* ScIn5N6 (P31m), As substituting for N (site 2 of 3), 1 in 18: r2SCAN meta-GGA energy of substitution 1.40 eV
* Ti2PtSi2 (P4/mbm, No. 127), neutral Ti vacancy defect (Vac_Ti), 30-atom cell, from the pure elements: r²SCAN+SOC defect formation enthalpy ΔH_f 2.33 eV
* Ca2LaCu4Ga2 (C2/m, No. 12): r2SCAN meta-GGA a-axis length 10.46 angstrom, lattice constant b 4.272 angstrom, cell length c 8.245 angstrom, mass per unit volume 5.635 g/cm³, average nearest-neighbour interatomic distance 2.652 angstrom, ∠(a, c) of the conventional cell 101.3 °
* SrPd2Ge2 (I4/mmm), (100) surface, 8.7 Å film: r²SCAN+rVV10 electronic DOS in a window of about ±0.2 eV centered on the Fermi energy 0.542 states/eV per atom
* Y2Sn3Sb (I4_1/amd, No. 141), neutral Y-on-Sn antisite (Y_Sn) (12-fold site), 24-atom cell, from the pure elements: DFT (PBEsol) defect formation enthalpy ΔH_f 1.09 eV
* Se (Pm-3m, No. 221), substitutional P dopant (P_Se), 1 in 32: PET-MAD-S 1.6 (machine-learned potential) energy of substitution 0.28 eV
* Sr4Nb3O10 (I4/mmm, No. 139), Y-for-Sr substitution (Y_Sr) (9-fold site), 1 in 8: r2SCAN meta-GGA (remark: doubtful: the cell, or its vacuum, may be too small for this result) doped-site bond distance d_avg, averaged over the 9 nearest neighbours 2.652 angstrom
* RuCoGa2 (Fm-3m, No. 225), (110) surface plane, 8.3 Å film: DFT-LDA surface energy per unit area 2.07 J/m^2
* Sr2TcO4 (I4/mmm, No. 139), (001) surface plane, 6.4 Å film: DFT-LDA (remark: doubtful: it includes the strain energy of another functional's geometry) surface energy per unit area 0.95 J/m^2
* NiSbO4 (I4_1md, No. 109): PBEsol+DMFT long-time d-shell moment in the paramagnet (maximum over sites) 0.776 μB, maximum instantaneous local moment of a d shell 1.398 μB, quasiparticle mass renormalization 3.036
* Cu4Al (P213), Pb substituting for Al, 25% Pb: HSE06 hybrid DFT electronic DOS in a window of about ±0.4 eV centered on the Fermi energy 0.174 states/eV per atom
* double perovskite Ba2CdWO6, Li-for-Cd substitution (Li_Cd), 1 in 4: r2SCAN meta-GGA (remark: doubtful) total spin magnetic moment of the cell 1 μB
* YAg2In, (110) thin film, about 10 Å thick, with Cu for the outermost Ag: DFT (PBEsol) work function 3.52 eV
* TiVPt6 (P4/mmm, No. 123), Au-for-Pt substitution (Au_Pt) (next to 8 Pt and 4 V), 1 in 24: r²SCAN+rVV10 electronic DOS in a window of about ±0.4 eV centered on the Fermi energy 0.610 states/eV per atom, spin polarization near the Fermi level 48.11 %, total spin magnetic moment of the cell 6.747 μB, maximum site-projected spin moment 1.863 μB
* Hf4SSe5Te2 (P3m1, No. 156), neutral Hf vacancy defect (Vac_Hf) (site 2 of 4), 36-atom cell, from the pure elements: rev-vdW-DF2 defect formation enthalpy ΔH_f 4.41 eV
* V12NiSi3 (Pmmm, No. 47), neutral Si-on-vanadium antisite (Si_V) (site 1 of 5), 32-atom cell: r2SCAN meta-GGA average displacement of first-nearest-neighbor atoms away from the defect site 0.013 angstrom, displacement d_max of the most displaced host atom 0.110 angstrom
* Ba2AuO2I (R-3m), (11-20) surface, 4.3 Å film: HSE06 hybrid DFT computed E_gap 3.31 eV
* FeHgO (C2/m, No. 12): DFT (PBEsol) electronic DOS in a window of about ±0.2 eV centered on the Fermi energy 0.607 states/eV per atom, spin polarization near the Fermi level -40.49 %, maximum site-projected spin moment 2.494 μB
* Li4S3OH4 (Pm, No. 6): HSE06 hybrid DFT (remark: doubtful: the cell and its end members may not have kept one structure) alloy formation enthalpy from the Ama2 parent compounds LiOH and LiSH 24.15 meV/atom
* Cd2HgZn3S6 (P3m1, No. 156), neutral Cd vacancy defect (Vac_Cd) (site 1 of 2), 36-atom cell: r2SCAN meta-GGA (remark: doubtful: the moment doesn't fit the electron count, so bands are partly filled on this k-mesh) total spin magnetic moment of the cell 1.462 μB, maximum site-projected spin moment 0.208 μB
* Hf2Pt2InSb (I-42d, No. 122), (110) surface plane, 8.9 Å film: r²SCAN+D3(BJ) surface energy per unit area 2.14 J/m^2
* ZrPdAg (P6_3/mmc, No. 194), (11-20) surface plane, 9.4 Å film: HSE12s electronic DOS in a window of about ±0.2 eV centered on the Fermi energy 0.784 states/eV per atom
* MgCuP (F-43m, No. 216): optB88-vdW (remark: doubtful: it includes the strain energy of another functional's geometry) enthalpy of formation -0.37 eV/atom
* Sr2Sc4S5O3 (Amm2, No. 38): rMS-RPBEl computed E_gap 1.53 eV
* Au5AgSi (P4/mmm): DFT (PBEsol) electronic DOS in a window of about ±0.4 eV centered on the Fermi energy 0.300 states/eV per atom
* CuFeCo4Se8 (I-4m2), neutral Se vacancy (next to 3 Co and 1 Fe), 28-atom cell, from the pure elements: DFT (PBEsol) (remark: not the ground state) defect formation enthalpy ΔH_f 3.03 eV
* Mo3RuFe8 (P3m1, No. 156), neutral Fe vacancy defect (Vac_Fe) (site 2 of 4), 36-atom cell, from the pure elements: r²SCAN+rVV10 (remark: doubtful: it includes the strain energy of another functional's geometry) defect formation enthalpy ΔH_f 1.01 eV
* HfGeO4 (P4/nbm, No. 125), (100) surface plane, 10.2 Å film: HSE06 hybrid DFT computed E_gap 5.36 eV
* Mn2GeI6 (P-31m, No. 162), ultrathin sheet, 1 layer: r²SCAN+rVV10 (remark: not the ground state) IP 6.05 eV
* Ag2HgSiS2Se2 (Fmm2, No. 42), Te-for-S substitution (Te_S), 1 in 8: DFT-LDA (remark: doubtful: it includes the strain energy of another functional's geometry) energy of substitution 0.95 eV
* CdHg2Zn5S8 (P3m1, No. 156), Cl-for-S substitution (Cl_S) (site 5 of 8), 1 in 24: MACE-MPA-0 (machine-learned potential) energy of substitution -0.12 eV
* NbNi3 (P6_3/mmc, No. 194), (0001) surface plane, 6.4 Å film: TASK electronic DOS in a window of about ±0.2 eV centered on the Fermi energy 0.705 states/eV per atom